Task: estimate the PBEsol result for Zr2PtCo3Si2Ge2 [Pmm2, orthorhombic] (1:1 superlattice).
Answer: formation energy from the elements -0.75 eV atom⁻¹

Q: What does PBEsol give for In4Sb [P-3m1, trigonal] (remark: doubtful: differences from other cells or methods may come from unequal k-meshes, smearings or other settings)?
A: The density of states within about 0.4 eV of the Fermi energy is 0.453 states/eV per atom.

Q: What does r2SCAN give for Y2Ni2Cu2ZnCd [Pm, monoclinic] (1:1 superlattice)?
A: The average bond length from Zn to its 6 closest atoms is 2.477 Å and the average bond length from Cd to its 6 closest atoms is 2.609 Å.

Q: What does LDA give for Hg4SrAs2 [R-3m, rhombohedral] (remark: doubtful: it includes the strain energy of another functional's geometry)?
A: The formation energy from the elements is -0.21 eV atom⁻¹.

Task: estimate the PBEsol result for TaPdPtNi [P4/mmm] (2 + 2 superlattice).
Answer: density of states within about 0.4 eV of the Fermi energy 0.469 states/eV per atom

Task: estimate the PET-OMAD-S (machine-learned potential) result for ordered Cd0.5Hg0.5S [R-3m, rhombohedral].
Answer: V/N 20.0 Å^3/atom

Q: What does AM05 give for Cr3Sn [P6_3/mmc, hexagonal]?
A: The density of states within about 0.4 eV of the Fermi energy is 1.197 states/eV per atom.

Q: What does PBEsol give for Mg3ZnSe2S2 [Pm] (2 + 2 superlattice)?
A: The calculated bandgap energy is 2.20 eV.

Task: estimate the r2SCAN+rVV10 result for TaNb3Ni4 [I4mm].
Answer: calculated bandgap energy 0.00 eV

Q: What does LDA give for a two-dimensional crystal of NiO2 (two stacked monolayers, same orientation, oxygen above deeper-lying oxygen)?
A: The ionization potential (IP) is 8.14 eV.

Q: What does PBEsol give for Ni6SiGe [R-3m] (2 + 2 superlattice)?
A: The calculated bandgap energy is 0.00 eV.

Task: estimate the PBEsol result for RhAl4 [I4/m, tetragonal] (remark: doubtful: the average over energy may be far from the value at the Fermi level itself, and can even change the other way).
Answer: density of states within about 0.4 eV of the Fermi energy 0.387 states/eV per atom

Task: estimate the MS-B86bl result for TiNbC [P-3m1, trigonal] (4:4 superlattice).
Answer: density of states within about 0.4 eV of the Fermi energy 0.708 states/eV per atom

Q: What does r2SCAN give for La2FeRuGe2 [P2_1/m, monoclinic] (2:2 superlattice)?
A: The bulk modulus K is 69 GPa.

Task: estimate the HSE06 result for Co2NiCuAl2In2 [Pm, monoclinic] (2:2 superlattice).
Answer: density of states within about 0.4 eV of the Fermi energy 0.240 states/eV per atom, spin polarisation near the Fermi level -21.34 % and maximum local spin moment 1.682 Bohr magnetons

Task: estimate the MACE-MPA-0 (machine-learned potential) result for GdLuO3 [P-3m1, trigonal] (2:2 superlattice).
Answer: Hill shear modulus 40.42 GPa, isotropic Young's modulus in the Voigt–Reuss–Hill (VRH) scheme 111.6 GPa, C11 255.6 GPa, C12 155.3 GPa, C13 103.2 GPa and C33 195.9 GPa